DFT results

Q: What does r²SCAN give for the (001) surface of NaCl-type BaO (11.0 Å thick layer)?
A: The mean nearest-neighbour distance is 2.577 Å, the slab thickness d between the centres of the outermost atoms is 8.263 Å and the minimum interatomic distance is 2.560 Å.